Simulation summary

| Crystal | Symmetry | Functional | Remark | Lowest zone-centre optic mode frequency (negative when imaginary) [cm-1] |
|---|---|---|---|---|
| rhombohedral Cd₂HgO₃ | R-3m, #166 | DFT (PBEsol) | - | 65.12 |
| rhombohedral SrAu₃ | R-3m, #166 | PET-OMat-S (machine-learned potential) | - | 32.53 |
| rhombohedral BaRh₂In | R-3m, #166 | DFT (PBEsol) | - | 49.61 |
| orthorhombic SrMg₆La₅ | Immm, #71 | DFT (PBEsol) | - | 34.61 |
| orthorhombic LaPtGa₂ | Cmcm, #63 | DFT (PBEsol) | - | 57.99 |
| trigonal LaCoPoO₆ | P312, #149 | DFT (PBEsol) | - | 111.4 |
| tetragonal MgSc₃Au₂ | P4/mmm, #123 | PET-OMat-S (machine-learned potential) | - | 51.16 |
| Ga5NAs4 | Imm2 | DFT (PBEsol) | - | 60.89 |
| monoclinic SrCuMnSe₃ | P2₁/m, #11 | SevenNet-l3i5 (machine-learned potential) | - | 42.13 |
| monoclinic MgV₂Se₄ | C2/m, #12 | PET-OMat-S (machine-learned potential) | - | 100.2 |
| tetragonal ScTa₄Fe₅ | P4/mmm, #123 | DFT (PBEsol) | - | 47.22 |
| trigonal PtNi₃Al₆ | P3m1, #156 | MACE-MPA-0 (machine-learned potential) | - | 87.67 |
| trigonal Ni₂CuAl₂ | P3m1, #156 | DFT (PBEsol) | - | 83.61 |
| monoclinic Ca₂RuSi₂ | C2/m, #12 | DFT (PBEsol) | - | 110.1 |
| orthorhombic WTi₂VO₈ | Cmmm, #65 | DFT (PBEsol) | not the ground state | 109.4 |
| ScRhAs | P-62m | MACE-MPA-0 (machine-learned potential) | - | 70.67 |
| monoclinic Fe₂Pd₆Ag | C2/m, #12 | DFT (PBEsol) | - | 82.29 |
| Nb6WPd | I4/mmm | DFT (PBEsol) | - | 116.6 |
| tetragonal IrRhCoAl₃ | P4mm, #99 | DFT (PBEsol) | - | 111.8 |
| monoclinic RbCuTe₃ | C2/c, #15 | PET-OMAD-S (machine-learned potential) | doubtful: it relaxed to a cell whose proportions differ from the given one's by over 8% | 18.44 |
| MoPAs | C2/m | PET-OMat-S (machine-learned potential) | - | 138.0 |
| monoclinic InAl₄As₂Sb₃ | Cm, #8 | SevenNet-0+D3(BJ) (machine-learned potential) | - | 43.17 |
| tetragonal LaRhNiSi₂ | P4/nmm, #129 | MACE-MPA-0 (machine-learned potential) | - | 79.23 |
| trigonal CoNi₂Cu₂ | P-3m1, #164 | DFT (PBEsol) | - | 80.56 |
| tetragonal LaAu₂Zn₂ | I4/mmm, #139 | DFT (PBEsol) | - | 56.23 |
| tetragonal Hf₂MnB₂ | P4/mbm, #127 | SevenNet-l3i5 (machine-learned potential) | - | 78.14 |
| tetragonal VRu₃Si₂ | P4/mmm, #123 | DFT (PBEsol) | - | 102.4 |
| orthorhombic WRhPt₃Ni | Cmcm, #63 | DFT (PBEsol) | - | 59.79 |
| trigonal CoNi₃Cu₂ | P3m1, #156 | DFT (PBEsol) | - | 71.55 |
| Mn3Fe4Co2Ni | Pmmm | PET-OMat-S (machine-learned potential) | - | 56.45 |
| orthorhombic LaIrGe₂ | Cmcm, #63 | DFT (PBEsol) | - | 48.14 |
| rhombohedral BeZn₃S₂Se₂ | R3m, #160 | SevenNet-0 (machine-learned potential) | - | 51.25 |